- N₂H₄(ads) → 2 NH₂(ads) on Mo(110) with 10.7 preadsorbed F atoms per nm², 1.12 nm² of surface per periodic cell: harmonic transition-state theory on optB88-vdW//rev-vdW-DF2 (remark: the same calculation in rev-vdW-DF2 missed its lab check on clean surfaces' barriers; the layer has a lower arrangement that the search missed) log₁₀ of the forward rate constant k_f (s⁻¹) at 200 °C 7.2, log₁₀ of the forward rate constant k_f (s⁻¹) at 300 °C 8.3, log₁₀ of the forward rate constant k_f (s⁻¹) at 400 °C 9.1, log₁₀(k_−1/s⁻¹), reverse step, per site with θ = 1 for each reacting adsorbate, T = 300 °C -11.0
- CH₃C(a) → CH₃(a) + C(a) on the iridium (111) surface: harmonic transition-state theory on optB88-vdW//rev-vdW-DF2 (remark: the same calculation in rev-vdW-DF2 missed its lab check on barriers) log₁₀ of the forward rate constant k_f (s⁻¹) at 200 °C -5.6, log₁₀ of the forward rate constant k_f (s⁻¹) at 300 °C -2.3, log₁₀ of the forward rate constant k_f (s⁻¹) at 400 °C 0.1, log₁₀(k_−1/s⁻¹), reverse step, per site with θ = 1 for each reacting adsorbate, T = 300 °C 5.0
- *CHCHCHCHCHC + *O → *CCHCHCHCHC + *OH on Rh(111): harmonic transition-state theory on r2SCAN+rVV10//rev-vdW-DF2 (remark: the same calculation in rev-vdW-DF2 missed its lab check on barriers; the slab's lower magnetic state isn't used) 200 °C forward rate constant per site at unit coverages, log10(k/s⁻¹) -0.7, 300 °C forward rate constant per site at unit coverages, log10(k/s⁻¹) 1.7, 400 °C forward rate constant per site at unit coverages, log10(k/s⁻¹) 3.5, log₁₀(k_−1/s⁻¹), reverse step, per site with θ = 1 for each reacting adsorbate, T = 300 °C 1.8
- the reaction AlHF2* → AlHF* + F* on Ru(0001): harmonic transition-state theory on rev-vdW-DF2 (remark: this method missed its lab check on barriers) log₁₀ of the forward rate constant k_f (s⁻¹) at 200 °C 2.9, log₁₀ of the forward rate constant k_f (s⁻¹) at 300 °C 4.7, log₁₀ of the forward rate constant k_f (s⁻¹) at 400 °C 5.9, log₁₀(k_−1/s⁻¹), reverse step, per site with θ = 1 for each reacting adsorbate, T = 300 °C 11.5, log10 of the reactive sticking coefficient at 300 °C 0.0